In4AlAs5 in R3m, rhombohedral; DFT-PBEsol; volume: 27 Å^3/atom
chalcopyrite AgInS2, +1.5% shear strain between [100] and [001]; optB88-vdW; calculated E_g: 0.2 eV; vs lab value: unstrained AgInS2 (chalcopyrite, I-42d): band gap = 1.87 eV (direct)
Rh2PtCu3 in Pm, monoclinic; PET-OMAD-S (machine-learned potential); volume: 13 Å^3/atom
Sr2SnSiGe in Pm, monoclinic; DFT-HSE06; lowest optical phonon frequency at Γ (imaginary shown as negative): 67.37 cm-1
stannite-type Cu2CdSiTe4, +1.5% biaxial strain in the (001) plane, other dimensions held; DFT-PBEsol; lowest optical phonon frequency at Γ (imaginary shown as negative): 44.25 cm-1
Pb2H2O2ClBr in P3m1, trigonal; DFT-PBEsol; directional harmonic mean hole mass ⟨1/m_h*⟩⁻¹: 1.732 m_e; Hill-averaged shear modulus G_H: 12.23 GPa; Young's modulus (Voigt–Reuss–Hill average): 33.45 GPa; single-crystal elastic constant C11: 57.63 GPa; single-crystal elastic constant C12: 36.52 GPa
ScTi in P-3m1, trigonal, 2 + 2 superlattice; PBEsol+DMFT; calculated E_g: 0.0 eV
SOCl2 in P21/m, at 4 GPa; HSE06+D3(BJ); lowest optical phonon frequency at Γ (imaginary shown as negative): 65.30 cm-1
MoI6 in R-3, rhombohedral, at 8 GPa; r²SCAN+rVV10; lowest optical phonon frequency at Γ (imaginary shown as negative): 62.14 cm-1
RuAl in P2/m, monoclinic; rev-vdW-DF2; average DOS within approximately ±0.2 eV of the Fermi level: 0.593 states/eV per atom
PbZn4Se3Te2 in R3m, rhombohedral; DFT-HSE06; calculated E_g: 0.3 eV
Zr2Ru in I4/mmm, tetragonal; vdW-DF3-opt1; average DOS within approximately ±0.2 eV of the Fermi level: 0.929 states/eV per atom; avg. Fermi velocity v_F: 3.474 10⁵ m/s